| Crystal | Space group | Case | Theory | Remark | Result |
|---|---|---|---|---|---|
| Ca2NiSi3(012) surface | Fmmm | no spin | r²SCAN | - | work function Φ 3.78 eV |
| ZnNiO2 | I41/amd | - | HSE | - | HSE06 Young's modulus 239 GPa; modulus of rigidity from HSE06 92 GPa; K0 200 GPa |
| MoAsO4 | Cc | - | r²SCAN+U | - | E_form -1.60 eV/atom |
| Cu2Al2O5 | P2/c | - | r²SCAN | - | largest atomic magnetic moment 0.60 μ_B; μ0M 0.00 T; energetic preference for ferromagnetism over the lowest-lying alternative ordering -56 meV per magnetic atom |
| FeTi3N2 | P63/mmc | - | GGA-PBEsol | - | density 5.89 g/cc; DOS at EF 0.58 per eV per atom |
| YCoSn | P4/nmm | - | r²SCAN | - | density 6.75 g/cc; energy relative to competing phases 45 meV/atom; atomisation energy per atom 4.56 eV/atom; DOS at EF 0.34 per eV per atom |
| CaCd4O5 | I4/m | - | HSE | - | computed band-gap energy 1.63 eV |
| Nb3Fe2CoC | Fd-3m | - | r²SCAN | - | magnetic moment per atom 0.95 μ_B/atom |
| CaNdNi6 | Pm | - | r²SCAN | - | E_form -0.21 eV/atom |
| Fe4Be23B4 | R-3m | - | r²SCAN | the magnetic order is undecided | magnetic moment per atom 0.03 μ_B/atom |
| bobierrite (Mg3(PO4)2·8H2O) | - | - | r²SCAN+rVV10 | - | magnetic moment per atom 0.00 μ_B/atom |
| Pb2TiReO6 | C2/m | (31-1) surface | r²SCAN | - | surface energy σ 0.98 J m⁻² |
| Cu2FeSc2RhO7 | R3m | - | r²SCAN+U | - | magnetic moment per atom 0.00 μ_B/atom |
| LaCr3As3 | P21/m | - | r²SCAN+rVV10 | - | E_form -0.66 eV/atom |
| PaTiN3 | Pnma | - | r²SCAN | - | bulk modulus B 245 GPa |
| Sr3MnO5 | P4cc | - | r²SCAN+U | the magnetic order is undecided | magnetic moment per atom 0.33 μ_B/atom |
| In2V2Te5 | R-3m | - | r²SCAN+rVV10 | - | density 5.85 g/cc; energy relative to competing phases 33 meV/atom; atomisation energy per atom 3.56 eV/atom |
| MAB phase Mn2AlB2 | Cmmm | - | r²SCAN | - | bulk modulus B 138 GPa |
| Ba2Ag4O3 | C2/m | - | r²SCAN | - | density 7.63 g/cc; energy relative to competing phases 117 meV/atom; atomisation energy per atom 3.92 eV/atom; DOS at EF 0.11 per eV per atom |
| Cd6BeCoCr16S32 | P3m1 | - | HSE | - | E_form -1.00 eV/atom |
| Cd3SnP2S2 | P4/mmm | - | r²SCAN+rVV10 | - | density 5.91 g/cc; energy relative to competing phases 213 meV/atom; atomisation energy per atom 2.85 eV/atom; DOS at EF 0.31 per eV per atom |
| BaLaO2 | C2/m | - | r²SCAN | - | density 5.52 g/cc; energy relative to competing phases 170 meV/atom; atomisation energy per atom 5.75 eV/atom; DOS at EF 0.20 per eV per atom |
| Ca2MgMn2O2N2 | I4/mmm | - | r²SCAN | - | magnetic moment per atom 0.00 μ_B/atom |
| Ba2LaWO6 | P21/c | - | r²SCAN+U | the magnetic order is undecided | largest atomic magnetic moment 0.43 μ_B; energetic preference for ferromagnetism over the lowest-lying alternative ordering 0.0 meV per magnetic atom |